DFT results

| crystal | symmetry | system | method | remark | calculated band gap at 17.5% shear strain (highest occupied to lowest unoccupied level, zero if the dopant adds carriers) [eV] | calculated band gap at 21% shear strain (highest occupied to lowest unoccupied level, zero if the dopant adds carriers) [eV] | calculated band gap at 24.5% shear strain (highest occupied to lowest unoccupied level, zero if the dopant adds carriers) [eV] | calculated band gap at 28% shear strain (highest occupied to lowest unoccupied level, zero if the dopant adds carriers) [eV] | calculated band gap at 31.5% shear strain (highest occupied to lowest unoccupied level, zero if the dopant adds carriers) [eV] | calculated band gap at 35% shear strain (highest occupied to lowest unoccupied level, zero if the dopant adds carriers) [eV] |
|---|---|---|---|---|---|---|---|---|---|---|
| Si | Fd-3m | ordered alloy with O on 1 of 16 Si sites, neutral Si15O cell of symmetry Imm2, in shear on (111) along [11-2], other stresses relaxed | DFT-r2SCAN | the cell distorts with no load, and only one orientation of that was followed; on a k-mesh that may miss the band edges | 0.09 | 0.00 | 0.00 | 0.00 | 0.00 | 0.00 |